Calculated properties

We ran HSE06 on an added Si atom (bonded to 3 N at 1.89 to 1.95 Å; 0.5 Å into the Al0.25Ga0.75N from the interface at the metal face (0001) of Al0.25Ga0.75N) at a Ga dangling bond (backed by three N) with Si in place of the Ga (charge 0; 0.5 Å into the Al0.25Ga0.75N from the interface at the metal face (0001) of Al0.25Ga0.75N) in a stack of SiO2/Al0.25Ga0.75N (polar faces) (remark: one small model of the interface) and found that its IAO partial charge on Si in the ground state is 0.71 e.